crystal	system	method	remark	shortest C–H bond [angstrom]	maximum bond distance r_max(C–H) [angstrom]	length of the shortest carbon–carbon bond [angstrom]	longest C–C bond [angstrom]	height above the topmost non-hydrogen atom of the adsorbate-free surface [angstrom]
(101)-oriented α-cristobalite SiO2 with surface concentrations of 2.4 × 10¹⁴ OSi(CH3)3/cm² and 2.4 × 10¹⁴ OH/cm²	C atom (in C6H10; bonded to 2 H and 2 C; one of 2 alike) of reacted 3-hexyne (turned into C7H13 (with CH3 from the slab, on Si)), coverage 0.61 per nm²	r²SCAN+rVV10	one of several forms of this termination; other products may be lower	1.09	1.10	1.51	1.53	-0.7